Computed values

bare amorphous HfO2, reaction Hf(OtBu)4 → Hf(OtBu)3* + OtBu* (Hf(OtBu)4 = tetrakis(tert-butoxo)hafnium), 1.19 nm² cell by optB88-vdW//r2SCAN+rVV10 (remark: not checked against measurements; one patch of a glass that a learned potential made) -> reaction energy (from the separated reactants to the adsorbed products) -3.70 eV